Crystal; Symmetry; expt.; Theory; Result
Ni3Te4V; P-3m1, no. 164; -; r2SCAN; "density 7.73 g/cm³; energy above competing phases 87 meV/atom; cohesive energy 3.69 eV/atom; states at Fermi level 0.54 per eV per atom"
Co3Fe2; I4/mmm, no. 139; -; OFR2; "density 8.70 g/cm³; states at Fermi level 0.47 per eV per atom"
AgAlSnTe4; I-4, no. 82; -; r2SCAN+rVV10; "density 5.47 g/cm³; energy above competing phases 9 meV/atom; cohesive energy 3.19 eV/atom"
ZrTiCo2; Fm-3m; -; r2SCAN; "density 7.12 g/cm³; energy above competing phases 40 meV/atom; cohesive energy 5.28 eV/atom; states at Fermi level 0.54 per eV per atom"
SrCaMgP2; Cmc21; -; r2SCAN+rVV10; "density 2.89 g/cm³; energy above competing phases -20 meV/atom; cohesive energy 3.89 eV/atom"
Cd2HgTe3; Cc, no. 9; -; r2SCAN+rVV10; "density 6.46 g/cm³; energy above competing phases 4 meV/atom; cohesive energy 2.21 eV/atom"
MoN2Zn; P63mc, no. 186; -; r2SCAN; "density 7.50 g/cm³; energy above competing phases 17 meV/atom"
Ta2Cr3B4; C2/m; -; r2SCAN; "density 10.19 g/cm³; energy above competing phases 124 meV/atom; cohesive energy 6.16 eV/atom; states at Fermi level 0.37 per eV per atom"
CaB2C6; Cmmm; -; r2SCAN; "density 2.15 g/cm³; energy above competing phases 26 meV/atom; cohesive energy 6.91 eV/atom; states at Fermi level 0.00 per eV per atom"
Fe2O5Te; P21/c, no. 14; -; r2SCAN+U; "density 5.25 g/cm³; energy above competing phases 1 meV/atom"
Au4In3SbSn2; P3m1, no. 156; -; PBEsol; "density 10.60 g/cm³; energy above competing phases 24 meV/atom; states at Fermi level 0.37 per eV per atom"
Ni2RhP; I-4; -; r2SCAN; "density 8.88 g/cm³; energy above competing phases 112 meV/atom; cohesive energy 4.96 eV/atom; states at Fermi level 0.70 per eV per atom"
N2SrZr; I41/amd, no. 141; -; r2SCAN; "density 5.82 g/cm³; energy above competing phases 212 meV/atom; cohesive energy 5.62 eV/atom"
ZrCr2; Cmcm; ZrCr2 (phase not stated): density = 6.8 g/cm³; r2SCAN; "density 6.50 g/cm³; energy above competing phases 127 meV/atom; cohesive energy 4.09 eV/atom; states at Fermi level 0.75 per eV per atom"
SiClF3; P21; -; r2SCAN+rVV10; "density 2.33 g/cm³; energy above competing phases 6 meV/atom; cohesive energy 4.65 eV/atom"
rutile tungsten dioxide; P42/mnm, no. 136; WO2 (monoclinic, P21/c): density = 10.82 g/cm³ (X-ray density); r2SCAN; "density 10.87 g/cm³; energy above competing phases 88 meV/atom; states at Fermi level 0.26 per eV per atom"
BaLi2Te2; P-3m1, no. 164; -; r2SCAN; "density 4.27 g/cm³; energy above competing phases 18 meV/atom; cohesive energy 3.49 eV/atom"
realgar (As4S4); P21/c; density = 3.591 g/cm³ (realgar, 298 K, X-ray); r2SCAN+rVV10; "density 3.57 g/cm³; energy above competing phases -11 meV/atom; cohesive energy 3.22 eV/atom"
K2SrF4; I-42d; -; r2SCAN; "density 3.57 g/cm³; energy above competing phases 35 meV/atom; cohesive energy 4.46 eV/atom"
Mg4Se3S; R3m; -; r2SCAN; "density 3.00 g/cm³; energy above competing phases 19 meV/atom; cohesive energy 3.68 eV/atom"
Ba4O11Ta4; P4/mmm, no. 123; -; r2SCAN; "density 8.81 g/cm³; energy above competing phases 130 meV/atom; cohesive energy 6.70 eV/atom; states at Fermi level 0.21 per eV per atom"
O24Ti15V; P1, no. 1; -; r2SCANh; "density 4.56 g/cm³; energy above competing phases 7 meV/atom"
GeLuPd; P-62m, no. 189; -; r2SCAN; "density 10.70 g/cm³; energy above competing phases 16 meV/atom; cohesive energy 5.08 eV/atom; states at Fermi level 0.51 per eV per atom"
CeCoSi3; I4mm, no. 107; -; r2SCAN; "density 5.87 g/cm³; energy above competing phases -29 meV/atom; cohesive energy 5.19 eV/atom; states at Fermi level 0.58 per eV per atom"
SbSnTi4; P-6m2, no. 187; -; r2SCAN; "density 6.57 g/cm³; energy above competing phases 62 meV/atom; cohesive energy 4.49 eV/atom; states at Fermi level 0.60 per eV per atom"
FeMg3O4; C2/m, no. 12; -; r2SCAN+U; "density 4.19 g/cm³; energy above competing phases 12 meV/atom"
KRbS2; P-62m, no. 189; -; r2SCAN+rVV10; "density 2.46 g/cm³; energy above competing phases -3 meV/atom; cohesive energy 3.09 eV/atom"
BFe2Ni; Pnma, no. 62; -; r2SCAN; "density 7.70 g/cm³; energy above competing phases 72 meV/atom; cohesive energy 5.19 eV/atom; states at Fermi level 0.50 per eV per atom"
AsBiIn2; I-42d, no. 122; -; r2SCAN; "density 6.43 g/cm³; energy above competing phases 22 meV/atom; cohesive energy 2.70 eV/atom; states at Fermi level 0.00 per eV per atom"
Ag2GeO6Te; R3, no. 146; -; r2SCAN; "density 6.60 g/cm³; energy above competing phases -7 meV/atom; cohesive energy 3.92 eV/atom"
AsIn4S3; I4/mmm, no. 139; -; r2SCAN; "density 5.85 g/cm³; energy above competing phases 122 meV/atom; states at Fermi level 0.35 per eV per atom"
O31Sr16V8; P1, no. 1; -; r2SCAN+U; density 5.12 g/cm³